Computed values

We ran r2SCAN on r2SCAN+rVV10 geometries on a Cr atom (in CrHO3; bonded to 3 O, and to O of the surface) of the adsorbed product of the step O-CrO2Cl* + H2O → O-CrO2(OH)* + HCl (earlier: CrO2Cl2 binds at O-H and loses Cl as HCl) on (101) surface of α-cristobalite SiO2 with a single-silanol density of 4.9 nm⁻² (surface coverage 0.61 nm⁻²) (remark: the product may have lower forms) and found that its net Bader charge of the chromium atom in the ground state is 2.14 e.
We ran LAK on r2SCAN geometries on a Ga atom (bonded to 5 O; 3.49 Å from the defect) at interstitial H (charge -1; as a hydroxyl; nearest metals In at 2.6 Å, In at 2.8 Å, In at 2.8 Å, In at 2.8 Å and Ga at 2.8 Å) in amorphous indium gallium oxide with an atomic In:Ga ratio of 2:1 (remark: such values missed their lab check; a learned potential made the glass; metals trap two of the electrons, and in HSE06 such forms are almost never as stable as charge +1; includes a lasting rearrangement of the glass) and found that its nuclear quadrupole coupling constant C_Q of ⁷¹Ga is -22.5 MHz.